formula & system & method & remark & result \\
\hline
2-atom iridium cluster on oxygen-covered Mo(110) (1/2 monolayer, three-fold hollows, 2×1) & most stable isomer identified, with any surface reaction & r2SCAN+rVV10 & it reacts with the surface, and a lower structure may well be missing & min. d(Ir–Ir), intracluster 2.57 angstrom; min. distance to a surface oxygen atom 2.20 angstrom; total Bader charge of the cluster -1.02 e; net spin magnetisation of the cluster by Hirshfeld partitioning 0.0 Bohr magnetons; E$_{adh}$, frozen free-cluster reference (positive = bound) 9.62 eV \\
Ir_6 on clean rutile TiO$_2$(110) & lowest in energy among the heaped or upright isomers & r2SCAN+rVV10 & depends on the slab's thickness & min. d(Ir–Ir), intracluster 2.35 angstrom; min. distance to a surface oxygen atom 2.04 angstrom; total Bader charge of the cluster 0.87 e; net spin magnetisation of the cluster by Hirshfeld partitioning 4.2 Bohr magnetons; E$_{adh}$, frozen free-cluster reference (positive = bound) 6.92 eV \\
adsorbed Ir cluster of size n = 5 on Ta(110) & lowest-energy flat-lying configuration & r2SCAN+rVV10 & - & min. d(Ir–Ir), intracluster 2.79 angstrom; min. distance to a surface tantalum atom 2.45 angstrom; total Bader charge of the cluster -5.00 e; net spin magnetisation of the cluster by Hirshfeld partitioning 0.0 Bohr magnetons; E$_{adh}$, frozen free-cluster reference (positive = bound) 32.76 eV \\
adsorbed Ir cluster of size n = 3 on Ag(111) & lowest-energy flat-lying configuration & r2SCAN+rVV10 & - & min. d(Ir–Ir), intracluster 2.43 angstrom; min. distance to a surface silver atom 2.63 angstrom; total Bader charge of the cluster -0.50 e; net spin magnetisation of the cluster by Hirshfeld partitioning 2.7 Bohr magnetons; E$_{adh}$, frozen free-cluster reference (positive = bound) 6.36 eV \\
supported Ir_4 cluster on NH$_2$- and NH-covered β-Si$_3$N$_4$(10$\bar{1}$0) (4.5 and 4.5 per nm², respectively) & lowest in energy among the heaped or upright isomers & r2SCAN+rVV10 & may include a change of the surface itself; an atom lies within the surface & min. d(Ir–Ir), intracluster 2.42 angstrom; min. distance to a surface nitrogen atom 2.12 angstrom; total Bader charge of the cluster -0.56 e; net spin magnetisation of the cluster by Hirshfeld partitioning 0.0 Bohr magnetons; E$_{adh}$, frozen free-cluster reference (positive = bound) 5.88 eV \\
3-atom iridium nucleus on the clean NiAl(110) surface & lowest-energy flat-lying configuration & r2SCAN+rVV10 & - & min. d(Ir–Ir), intracluster 2.50 angstrom; min. distance to a surface aluminum atom 2.35 angstrom; total Bader charge of the cluster -3.46 e; net spin magnetisation of the cluster by Hirshfeld partitioning 0.0 Bohr magnetons; E$_{adh}$, frozen free-cluster reference (positive = bound) 11.75 eV \\
a 6-atom Ir cluster on bare IrO2(110) & lowest flat-lying form & r2SCAN+rVV10 & may include a change of the surface itself; the thin slab distorts & min. d(Ir–Ir), intracluster 2.34 angstrom; min. distance to a surface oxygen atom 2.00 angstrom; total Bader charge of the cluster 1.84 e; net spin magnetisation of the cluster by Hirshfeld partitioning 2.7 Bohr magnetons; E$_{adh}$, frozen free-cluster reference (positive = bound) 14.12 eV \\
a 5-atom Ir cluster on Ti(0001) & lowest flat-lying form & GGA-PBEsol & the program warned about an electronic state; the slab's magnetism may be an artefact & min. d(Ir–Ir), intracluster 2.61 angstrom; min. distance to a surface titanium atom 2.30 angstrom; net spin magnetisation of the cluster by Hirshfeld partitioning 0.0 Bohr magnetons; E$_{adh}$, frozen free-cluster reference (positive = bound) 32.76 eV \\
a 5-atom Ir cluster on bare TiN(100) & lowest flat-lying form & r2SCAN+rVV10 & - & min. d(Ir–Ir), intracluster 2.50 angstrom; min. distance to a surface nitrogen atom 1.97 angstrom; total Bader charge of the cluster -1.79 e; net spin magnetisation of the cluster by Hirshfeld partitioning 1.2 Bohr magnetons; E$_{adh}$, frozen free-cluster reference (positive = bound) 12.32 eV \\
3-atom Ir cluster on Si(100)-(2×1):Cl with one Cl on each dimer atom & most stable isomer identified, with any surface reaction & r2SCAN+rVV10 & may include a change of the surface itself; an atom lies within the surface; it reacts with the surface, and a lower structure may well be missing & min. d(Ir–Ir), intracluster 2.58 angstrom; min. distance to a surface silicon atom 2.18 angstrom; net spin magnetisation of the cluster by Hirshfeld partitioning 0.6 Bohr magnetons; E$_{adh}$, frozen free-cluster reference (positive = bound) 12.80 eV \\
supported Ir_6 cluster on a single layer of WS$_2$ & lowest-energy flat-lying configuration & r2SCAN+rVV10 & - & min. d(Ir–Ir), intracluster 2.44 angstrom; min. distance to a surface sulfur atom 2.14 angstrom; total Bader charge of the cluster 0.17 e; net spin magnetisation of the cluster by Hirshfeld partitioning 1.2 Bohr magnetons; E$_{adh}$, frozen free-cluster reference (positive = bound) 5.67 eV \\
adsorbed Ir cluster of size n = 6 on W(110) & lowest-energy flat-lying configuration & r2SCAN+rVV10 & - & min. d(Ir–Ir), intracluster 2.76 angstrom; min. distance to a surface tungsten atom 2.44 angstrom; total Bader charge of the cluster -4.74 e; net spin magnetisation of the cluster by Hirshfeld partitioning 0.0 Bohr magnetons; E$_{adh}$, frozen free-cluster reference (positive = bound) 36.30 eV \\
Ir_4 on 2D hexagonal BN (monolayer) & lowest-energy flat-lying configuration & r2SCAN+rVV10 & the flat form may be barely stable, or a saddle; the flat form isn't level & min. d(Ir–Ir), intracluster 2.37 angstrom; min. distance to a surface nitrogen atom 2.21 angstrom; total Bader charge of the cluster -0.01 e; net spin magnetisation of the cluster by Hirshfeld partitioning 3.8 Bohr magnetons; E$_{adh}$, frozen free-cluster reference (positive = bound) 1.92 eV \\
iridium cluster (n = 4) on a bare WC(0001) substrate with an tungsten-terminated surface & lowest in energy among the heaped or upright isomers & r2SCAN+rVV10 & - & min. d(Ir–Ir), intracluster 2.42 angstrom; min. distance to a surface tungsten atom 2.37 angstrom; total Bader charge of the cluster -2.34 e; net spin magnetisation of the cluster by Hirshfeld partitioning 0.5 Bohr magnetons; E$_{adh}$, frozen free-cluster reference (positive = bound) 16.62 eV \\
m-HfO$_2$($\bar{1}$11)-supported Ir_6 cluster (bare support) & lowest-energy flat-lying configuration & r2SCAN+rVV10 & - & min. d(Ir–Ir), intracluster 2.33 angstrom; min. distance to a surface oxygen atom 1.92 angstrom; total Bader charge of the cluster -0.23 e; net spin magnetisation of the cluster by Hirshfeld partitioning 1.9 Bohr magnetons; E$_{adh}$, frozen free-cluster reference (positive = bound) 8.84 eV \\
5-atom Ir cluster on α-cristobalite SiO$_2$(101) at 4.9 F nm⁻² & lowest-energy flat-lying configuration & r2SCAN+rVV10 & a lower flat form between the capping groups may have been missed; the program warned about an electronic state; the flat form may be barely stable, or a saddle; the flat form isn't level & min. d(Ir–Ir), intracluster 2.32 angstrom; min. distance to a surface fluorine atom 2.64 angstrom; total Bader charge of the cluster 0.09 e; net spin magnetisation of the cluster by Hirshfeld partitioning 1.1 Bohr magnetons; E$_{adh}$, frozen free-cluster reference (positive = bound) 0.85 eV \\
supported Ir_2 cluster on a single layer of WSe$_2$ & lowest-energy flat-lying configuration & r2SCAN+rVV10 & the flat form isn't level & min. d(Ir–Ir), intracluster 2.41 angstrom; min. distance to a surface selenium atom 2.32 angstrom; total Bader charge of the cluster -0.17 e; net spin magnetisation of the cluster by Hirshfeld partitioning 1.7 Bohr magnetons; E$_{adh}$, frozen free-cluster reference (positive = bound) 2.37 eV \\
cluster of 5 Ir atoms on graphene & lowest-energy flat-lying configuration & r2SCAN+rVV10 & the flat form isn't level & min. d(Ir–Ir), intracluster 2.44 angstrom; min. distance to a surface carbon atom 2.08 angstrom; total Bader charge of the cluster 0.44 e; net spin magnetisation of the cluster by Hirshfeld partitioning 4.7 Bohr magnetons; E$_{adh}$, frozen free-cluster reference (positive = bound) 1.57 eV \\
supported iridium cluster of 2 atoms on uncovered CoSi$_2$(111) (Si-Co-Si trilayer-terminated) & most stable isomer identified, with any surface reaction & r2SCAN+rVV10 & it reacts with the surface, and a lower structure may well be missing & min. d(Ir–Ir), intracluster 2.73 angstrom; min. distance to a surface silicon atom 2.32 angstrom; total Bader charge of the cluster -2.65 e; net spin magnetisation of the cluster by Hirshfeld partitioning 0.0 Bohr magnetons; E$_{adh}$, frozen free-cluster reference (positive = bound) 11.49 eV \\
2-atom Ir cluster on Ru(0001), with a full layer of H in fcc hollows & most stable isomer identified, with any surface reaction & r2SCAN+rVV10 & it reacts with the surface, and a lower structure may well be missing & min. d(Ir–Ir), intracluster 2.60 angstrom; min. distance to a surface hydrogen atom 1.57 angstrom; total Bader charge of the cluster 0.10 e; net spin magnetisation of the cluster by Hirshfeld partitioning 0.0 Bohr magnetons; E$_{adh}$, frozen free-cluster reference (positive = bound) 8.96 eV \\
supported Ir_6 cluster on a single layer of MoSe$_2$ & lowest-energy flat-lying configuration & r2SCAN+rVV10 & the program warned about an electronic state & min. d(Ir–Ir), intracluster 2.29 angstrom; min. distance to a surface selenium atom 2.36 angstrom; total Bader charge of the cluster -0.06 e; net spin magnetisation of the cluster by Hirshfeld partitioning 2.2 Bohr magnetons; E$_{adh}$, frozen free-cluster reference (positive = bound) 4.01 eV \\
Ir_6/α-MoO$_3$(010) (clean surface) & lowest-energy flat-lying configuration & r2SCAN+rVV10 & the flat form isn't level & min. d(Ir–Ir), intracluster 2.30 angstrom; min. distance to a surface oxygen atom 1.89 angstrom; total Bader charge of the cluster 1.89 e; net spin magnetisation of the cluster by Hirshfeld partitioning 0.6 Bohr magnetons; E$_{adh}$, frozen free-cluster reference (positive = bound) 8.73 eV \\
4-atom iridium nucleus on the clean TiC(100) surface & lowest-energy flat-lying configuration & r2SCAN+rVV10 & - & min. d(Ir–Ir), intracluster 2.48 angstrom; min. distance to a surface carbon atom 1.91 angstrom; total Bader charge of the cluster -0.75 e; net spin magnetisation of the cluster by Hirshfeld partitioning 2.4 Bohr magnetons; E$_{adh}$, frozen free-cluster reference (positive = bound) 11.49 eV \\
Ir_5 on clean β-Mo$_2$N(001) & lowest in energy among the heaped or upright isomers & GGA-PBEsol & - & min. d(Ir–Ir), intracluster 2.46 angstrom; min. distance to a surface nitrogen atom 1.93 angstrom; total Bader charge of the cluster -2.27 e; net spin magnetisation of the cluster by Hirshfeld partitioning 0.0 Bohr magnetons; E$_{adh}$, frozen free-cluster reference (positive = bound) 19.35 eV \\